| compound | space group | system | functional | remark | result |
|---|---|---|---|---|---|
| Cu2Mg4Y3 | - | (001) slab, about 8 Å thick (on the ordered crystal's own axes), with Lu for the outermost Y | WC | doubtful | density of states within about 0.2 eV of the Fermi energy 0.738 states/eV per atom |
| Sc4GaTe2Se | P2/m | neutral Te vacancy (site 1 of 2), 32-atom cell | HSEsol | - | density of states within about 0.4 eV of the Fermi energy 0.337 states/eV per atom |
| D019 Ti3Sn | P63/mmc | Ge substituting for Sn, 1 in 6 | HSE12s | - | density of states within about 0.4 eV of the Fermi energy 0.787 states/eV per atom |
| SiTe | P-3m1 | sheet, 2 layers | r2SCAN+rVV10 | - | energy of cleavage 0.30 J/m^2 |
| MgCd2Hg2Te5 | Imm2 | (010) surface, 9.2 Å film | GGA-PBEsol | - | E_vac − E_VBM 5.19 eV |
| CoTa2 | I4/mcm | W substitutional on Ta (W_{Ta}), 1 in 16 | LDA | - | density of states within about 0.4 eV of the Fermi energy 0.928 states/eV per atom |
| TaTi5 | P-62m | Hf substitutional on Ta (Hf_{Ta}), 1 in 6 | HSE06 | - | density of states within about 0.4 eV of the Fermi energy 0.927 states/eV per atom |
| MoV2(110) surface | I4/mmm | 10.6 Å film | LDA | doubtful: it includes the strain energy of another functional's geometry | specific surface energy 3.00 J/m^2 |